DFT results

compound	symmetry	case	theory	remark	relative energy taking the Cm atomic ordering with 42% unlike-species pairs as zero [meV atom⁻¹]
ordered CdSe0.25Te0.75	Cm	Cm order with 46% unlike pairs	hybrid DFT (HSE06)	doubtful: it includes the strain energy of another functional's geometry	-2.402
ordered In0.75Al0.25As	Cc	-	DFT (r2SCAN)	-	0.004
ordered Sn0.125Si0.375Ge0.5	Cc	-	SCAN	doubtful: it includes the strain energy of another functional's geometry	-5.203
ordered InAs0.25P0.75	Cm	Cm order with 46% unlike pairs	DFT (PBE)	-	-0.864
AlGa3As4	Cc	-	PET-OMAD-S (machine-learned potential)	-	-0.017